Computed values

Sr4IrRu (P4/mmm)
functional: PBEsol+DMFT
largest screened d-shell local moment in the paramagnetic phase: 0.256 μB
largest instantaneous d-shell magnetic moment: 1.236 μB
m*/m_band: 1.157

B19 TiPd (Pmma), +3.38% shear strain between [001] and [100]
functional: PBEsol+DMFT
largest screened d-shell local moment in the paramagnetic phase: 0.320 μB
largest instantaneous d-shell magnetic moment: 1.678 μB
m*/m_band: 1.284

CdCrSn (P4/nmm)
functional: PBEsol+DMFT
largest screened d-shell local moment in the paramagnetic phase: 4.018 μB
largest instantaneous d-shell magnetic moment: 4.155 μB

Hf4CoPd (P4/mmm)
functional: PBEsol+DMFT
largest screened d-shell local moment in the paramagnetic phase: 0.493 μB
largest instantaneous d-shell magnetic moment: 1.491 μB
m*/m_band: 1.314

Rh5Cd (P4/mmm)
functional: PBEsol+DMFT
largest screened d-shell local moment in the paramagnetic phase: 0.152 μB
largest instantaneous d-shell magnetic moment: 1.330 μB
m*/m_band: 1.247

Ta2ZrV2N5 (P3m1), on the lattice of Ta2NbV2N5
functional: PBEsol+DMFT
largest screened d-shell local moment in the paramagnetic phase: 0.082 μB
largest instantaneous d-shell magnetic moment: 1.679 μB
m*/m_band: 1.068

Ni4Zn3Al (I4/mmm)
functional: PBEsol+DMFT
largest screened d-shell local moment in the paramagnetic phase: 0.029 μB
largest instantaneous d-shell magnetic moment: 0.922 μB
m*/m_band: 1.224

Ti2AsS2 (C2/m)
functional: PBEsol+DMFT
largest screened d-shell local moment in the paramagnetic phase: 0.175 μB
largest instantaneous d-shell magnetic moment: 1.535 μB
m*/m_band: 1.195

Sr2CuO3 (Immm), +2% biaxial strain in the (010) plane, other dimensions held
functional: PBEsol+DMFT
largest screened d-shell local moment in the paramagnetic phase: 0.157 μB
largest instantaneous d-shell magnetic moment: 0.762 μB
m*/m_band: 1.668

ordered TiPtS1.5Se2.5 (Pm), +1.5% uniaxial strain along [001]
functional: PBEsol+DMFT
largest screened d-shell local moment in the paramagnetic phase: 0.072 μB
largest instantaneous d-shell magnetic moment: 1.455 μB

MnFe2Pt (R-3m), on the lattice of MnFe2Ni
functional: PBEsol+DMFT
largest screened d-shell local moment in the paramagnetic phase: 2.048 μB
largest instantaneous d-shell magnetic moment: 2.829 μB
m*/m_band: 3.654

YTiCu (P4/nmm), on the lattice of YScCu
functional: PBEsol+DMFT
largest screened d-shell local moment in the paramagnetic phase: 0.395 μB
largest instantaneous d-shell magnetic moment: 1.734 μB
m*/m_band: 1.315

TaFePtPd (I-4m2), +2% biaxial strain in the (001) plane
functional: PBEsol+DMFT
largest screened d-shell local moment in the paramagnetic phase: 1.895 μB
largest instantaneous d-shell magnetic moment: 2.369 μB
m*/m_band: 3.479

MnCuPt8 (P4/m)
functional: PBEsol+DMFT
remark: not the ground state
largest screened d-shell local moment in the paramagnetic phase: 3.926 μB
largest instantaneous d-shell magnetic moment: 4.034 μB

Nb3W3Mo3Mn2Fe (Imm2)
functional: PBEsol+DMFT
largest screened d-shell local moment in the paramagnetic phase: 0.926 μB
largest instantaneous d-shell magnetic moment: 1.977 μB
m*/m_band: 1.522

TiGeSi (Imm2)
functional: PBEsol+DMFT
largest screened d-shell local moment in the paramagnetic phase: 0.121 μB
largest instantaneous d-shell magnetic moment: 1.637 μB
m*/m_band: 1.109

Ti2MnIr2CuGa2 (P-4m2)
functional: PBEsol+DMFT
largest screened d-shell local moment in the paramagnetic phase: 0.282 μB
largest instantaneous d-shell magnetic moment: 1.921 μB
m*/m_band: 1.177

TiAl2Si (Cmcm), on the lattice of ZrAl2Si
functional: PBEsol+DMFT
largest screened d-shell local moment in the paramagnetic phase: 0.113 μB
largest instantaneous d-shell magnetic moment: 1.674 μB
m*/m_band: 1.117

TiRu3 (Pm-3m)
functional: PBEsol+DMFT
largest screened d-shell local moment in the paramagnetic phase: 0.158 μB
largest instantaneous d-shell magnetic moment: 1.563 μB
m*/m_band: 1.225

PtRhB2 (I-4m2), at 4.5 GPa
functional: PBEsol+DMFT
largest screened d-shell local moment in the paramagnetic phase: 0.100 μB
largest instantaneous d-shell magnetic moment: 1.250 μB
m*/m_band: 1.090

CrCo3 (Pm-3m), on the lattice of CrPd3
functional: PBEsol+DMFT
largest screened d-shell local moment in the paramagnetic phase: 4.446 μB
largest instantaneous d-shell magnetic moment: 4.517 μB

Ir3PtRh4 (R-3m)
functional: PBEsol+DMFT
largest screened d-shell local moment in the paramagnetic phase: 0.126 μB
largest instantaneous d-shell magnetic moment: 1.313 μB
m*/m_band: 1.117

ZrNbAl4 (F-43m)
functional: PBEsol+DMFT
largest screened d-shell local moment in the paramagnetic phase: 0.111 μB
largest instantaneous d-shell magnetic moment: 1.747 μB
m*/m_band: 1.043

Fe5Ge (P-3m1)
functional: PBEsol+DMFT
largest screened d-shell local moment in the paramagnetic phase: 2.353 μB
largest instantaneous d-shell magnetic moment: 2.628 μB